DFT results

When Fe$_{3}$Ta$_{4}$ (P6/mmm) is calculated with r²SCAN, the volumetric mass density is 14.09 g/cm^3, the nearest-neighbor distance averaged over all atoms is 2.573 angstrom, the a-axis lattice constant is 4.880 angstrom, the c is 5.094 angstrom and the avg. NN distance at the Fe site (12 neighbors) is 2.703 angstrom.
When Ge5SnS5Se (P3m1) (-3% biaxial strain in the (10-10) plane) is calculated with PBEsol (remark: doubtful: the cells may differ in a second way, such as a distortion that only some of them made, so their differences needn't come from the stated change), the volumetric mass density is 4.979 g/cm^3, the nearest-neighbor distance averaged over all atoms is 2.553 angstrom, the d$_{min}$(Sn–first shell) is 2.715 angstrom, the distance from Sn to its farthest first-shell neighbor is 2.871 angstrom and the strain perpendicular to the (10-10) plane is 4.452 %.
We ran r²SCAN on MgGa2SiN4 (Pmm2) and found that its volumetric mass density is 4.646 g/cm^3, its nearest-neighbor distance averaged over all atoms is 1.825 angstrom, its a-axis lattice constant is 3.119 angstrom, its length of lattice vector b is 6.444 angstrom, its c is 4.408 angstrom and its avg. NN distance at the Si site (4 neighbors) is 1.784 angstrom.
We ran r²SCAN+D3(BJ) on Sn$_{4}$VS$_{6}$Se$_{4}$ (P3m1) and found that its volumetric mass density is 4.925 g/cm^3, its nearest-neighbor distance averaged over all atoms is 2.578 angstrom, its a-axis lattice constant is 3.672 angstrom, its c is 29.86 angstrom and its avg. NN distance at the V site (6 neighbors) is 2.502 angstrom.
Measurements on HgCl2 (Pnma) find a density of 5.44 g/cm³ (293 to 298 K). We ran HSE06+D3 on mercuric chloride (Fm-3m) and found that its volumetric mass density is 6.375 g/cm^3, its nearest-neighbor distance averaged over all atoms is 2.842 angstrom, its a-axis lattice constant is 6.564 angstrom and its minimum Hg–neighbor distance d$_{min}$ is 2.842 angstrom.
We ran PBEsol on LuAu2Sn (Fm-3m) and found that its volumetric mass density is 14.15 g/cm^3, its nearest-neighbor distance averaged over all atoms is 2.970 angstrom, its a-axis lattice constant is 6.860 angstrom and its avg. NN distance at the Lu site (8 neighbors) is 2.970 angstrom.
We ran r²SCAN+rVV10 on CdSnSSe (Pmm2) and found that its volumetric mass density is 5.915 g/cm^3, its nearest-neighbor distance averaged over all atoms is 2.690 angstrom, its a-axis lattice constant is 3.978 angstrom, its length of lattice vector b is 4.056 angstrom, its c is 11.91 angstrom and its avg. NN distance at the Cd site (5 neighbors) is 2.805 angstrom.
We ran r²SCAN on Sr2TiNbO6 (I4/m) and found that its volumetric mass density is 5.449 g/cm^3, its nearest-neighbor distance averaged over all atoms is 2.125 angstrom, its a-axis lattice constant is 5.611 angstrom, its c is 7.976 angstrom and its avg. NN distance at the Ti site (6 neighbors) is 1.982 angstrom.
When Pb$_{5}$Be$_{2}$S$_{5}$Se$_{2}$ (Cm) is calculated with r²SCAN, the volumetric mass density is 6.100 g/cm^3, the nearest-neighbor distance averaged over all atoms is 2.483 angstrom, the a-axis lattice constant is 18.34 angstrom, the length of lattice vector b is 3.892 angstrom, the c is 11.00 angstrom and the ∠(a, c) of the conventional cell is 107.8 deg.
When Hg$_{3}$Sn$_{2}$Se$_{2}$Te$_{3}$ (Imm2) is calculated with PBEsol, the volumetric mass density is 8.594 g/cm^3, the nearest-neighbor distance averaged over all atoms is 2.917 angstrom, the a-axis lattice constant is 4.218 angstrom, the length of lattice vector b is 5.983 angstrom, the c is 21.13 angstrom and the avg. NN distance at the Hg site (6 neighbors) is 2.975 angstrom.
When Ir$_{3}$MoTa$_{4}$ (I4/mmm) is calculated with r²SCAN, the volumetric mass density is 17.81 g/cm^3, the nearest-neighbor distance averaged over all atoms is 2.715 angstrom, the a-axis lattice constant is 4.655 angstrom, the c is 12.02 angstrom and the avg. NN distance at the Ta site (8 neighbors) is 2.771 angstrom.
We ran PBEsol on In2AsSb2P5 (I-4m2) and found that its volumetric mass density is 4.961 g/cm^3, its nearest-neighbor distance averaged over all atoms is 2.541 angstrom, its a-axis lattice constant is 4.639 angstrom, its c is 21.87 angstrom and its avg. NN distance at the Sb site (4 neighbors) is 2.584 angstrom.
We ran r²SCAN on Cd$_{2}$TaTi$_{3}$C$_{2}$ (P3m1) and found that its volumetric mass density is 7.912 g/cm^3, its nearest-neighbor distance averaged over all atoms is 2.349 angstrom, its a-axis lattice constant is 3.102 angstrom, its c is 14.44 angstrom and its avg. NN distance at the Cd site (12 neighbors) is 3.075 angstrom.
We ran HSE06 on MgSr$_{2}$Te$_{3}$ (P-3m1) and found that its volumetric mass density is 4.827 g/cm^3, its nearest-neighbor distance averaged over all atoms is 3.177 angstrom, its a-axis lattice constant is 4.546 angstrom, its c is 11.19 angstrom and its avg. NN distance at the Te site (6 neighbors) is 3.225 angstrom.
We ran rev-vdW-DF2 on InSb$_{2}$Se$_{4}$ (C2/m) (C2/m order with 47% unlike pairs) and found that its volumetric mass density is 5.973 g/cm^3, its nearest-neighbor distance averaged over all atoms is 2.800 angstrom, its a-axis lattice constant is 25.89 angstrom, its length of lattice vector b is 4.108 angstrom, its c is 7.064 angstrom and its ∠(a, c) of the conventional cell is 93.68 deg.
When Re$_{3}$WP$_{6}$Sb$_{2}$ (Cm) is calculated with r²SCAN, the volumetric mass density is 9.833 g/cm^3, the nearest-neighbor distance averaged over all atoms is 2.372 angstrom, the a-axis lattice constant is 11.51 angstrom, the length of lattice vector b is 3.128 angstrom, the c is 11.00 angstrom and the ∠(a, c) of the conventional cell is 91.45 deg.
We ran r²SCAN on LiPt$_{2}$Ca$_{2}$ (Immm) and found that its volumetric mass density is 7.640 g/cm^3, its nearest-neighbor distance averaged over all atoms is 2.744 angstrom, its a-axis lattice constant is 4.243 angstrom, its length of lattice vector b is 5.667 angstrom, its c is 8.628 angstrom and its avg. NN distance at the Li site (4 neighbors) is 2.579 angstrom.
We ran r²SCAN+D3(BJ) on C$_{10}$H$_{12}$P$_{2}$O$_{8}$S$_{2}$ (P-1) and found that its volumetric mass density is 1.684 g/cm^3, its nearest-neighbor distance averaged over all atoms is 1.230 angstrom, its a-axis lattice constant is 6.994 angstrom, its length of lattice vector b is 7.104 angstrom, its c is 8.238 angstrom and its avg. 1NN shell distance (P site) is 1.414 angstrom.
We ran r²SCAN+D3(BJ) on Ca2MnO3Br (P4/nmm) (remark: not the ground state) and found that its volumetric mass density is 4.102 g/cm^3, its nearest-neighbor distance averaged over all atoms is 2.185 angstrom, its a-axis lattice constant is 3.762 angstrom, its c is 15.05 angstrom and its avg. NN distance at the Mn site (5 neighbors) is 1.916 angstrom.
Measurements on MgS (F-43m) find a = 5.62 Å (zincblende). Measurements on MgS (cubic, Fm-3m) find a density of 2.68 g/cm³ (298 K). When magnesium sulfide (F-43m) is calculated with r²SCAN, the volumetric mass density is 2.063 g/cm^3, the nearest-neighbor distance averaged over all atoms is 2.452 angstrom, the a-axis lattice constant is 5.662 angstrom and the minimum Mg–neighbor distance d$_{min}$ is 2.452 angstrom.
When BaPdBi2 (Cmcm) is calculated with r²SCAN, the volumetric mass density is 8.817 g/cm^3, the nearest-neighbor distance averaged over all atoms is 2.999 angstrom, the a-axis lattice constant is 5.072 angstrom, the length of lattice vector b is 19.18 angstrom, the c is 5.123 angstrom and the avg. 1NN shell distance (Bi site) is 2.884 angstrom.
We ran PBEsol on Ni$_{3}$FeV$_{2}$ (P4/mmm) and found that its volumetric mass density is 8.260 g/cm^3, its nearest-neighbor distance averaged over all atoms is 2.480 angstrom, its a-axis lattice constant is 2.480 angstrom, its c is 10.91 angstrom and its avg. NN distance at the V site (12 neighbors) is 2.524 angstrom.
We ran r²SCAN on Al$_{2}$MgP$_{2}$ (P6$_{3}$/mmc) and found that its volumetric mass density is 2.399 g/cm^3, its nearest-neighbor distance averaged over all atoms is 2.465 angstrom, its a-axis lattice constant is 3.722 angstrom, its c is 16.18 angstrom and its avg. NN distance at the Al site (4 neighbors) is 2.447 angstrom.
When Si$_{2}$CGe (C2/m) is calculated with r²SCAN (remark: doubtful: a label or description may not fit the structure that was computed), the volumetric mass density is 3.589 g/cm^3 and the nearest-neighbor distance averaged over all atoms is 2.101 angstrom.